An ordered alloy with B on 1 of 16 Ge sites in Ge (Fd-3m) (neutral Ge15B cell of symmetry F-43m, in shear on (111) along [11-2], other stresses relaxed) was studied in RPBE, where its true shear stress (at 21% shear strain) equals 5.23 GPa, its true shear stress (at 24.5% shear strain) equals 5.42 GPa, its true shear stress (at 28% shear strain) equals 5.33 GPa and its true shear stress (at 31.5% shear strain) equals 5.14 GPa.